1. ZrAuGa (No. 186): AM05 DOS near E<sub>F</sub> (about ±0.2 eV) 0.305 states/eV per atom
2. WRh<sub>8</sub>, (110) surface slab, approximately 11 Å thick, {100} in cubic notation, with palladium replacing the outermost rhodium: PBEsol DOS near E<sub>F</sub> (about ±0.2 eV) 0.946 states/eV per atom